Simulation summary

Within RPBE, Zn at the Mo/TiN coincidence phase boundary, (110) plane of Mo against the Ti-terminated (111) plane of TiN (solute coverage 1 atom per 0.98 nm², 14:13 coincidence cell, 0.8° rotation, TiN strained 0.2% and -2.7%) (remark: not checked against measurements; an idealized interface, with no sites tried inside the TiN) is found to have a segregation energy from a substitutional site in bulk Mo (negative if bound) (most stable site) of -0.30 eV.

Sn at the Σ11 (113)[1-10] symmetric tilt grain boundary in bcc Mo (substituting for Mo 1.3 Å from the boundary plane, one solute atom per 0.99 nm²) was studied in r2SCAN (remark: this method missed its lab check), where its segregation energy from a substitutional site in bulk Mo (negative if bound) equals -0.44 eV.

interfacial Ru at coincident Mo(110)/w-AlN(000-1) (N-terminated) (solute occupying the most open Mo site, one per 0.84 nm², surface cells matched 6:5, rotated by 19.5°, AlN strained 1.4% and -0.6%) was studied in r2SCAN (remark: not checked against measurements; an idealized interface, with no sites tried inside the AlN), where its segregation energy from a substitutional site in bulk Mo (negative if bound) equals -0.12 eV.

Within r2SCAN, Ge at the coincidence interface of Mo(110) with Ta-terminated WC-type TaN(0001) (substituting on the most compressed Mo site, one solute atom per 1.05 nm², matched at 15:14 surface cells, rotated by 0.4°, TaN strained by 1.4% and -0.7%) (remark: not checked against measurements; an idealized interface, with no sites tried inside the TaN) is found to have a segregation energy from a substitutional site in bulk Mo (negative if bound) of 0.08 eV.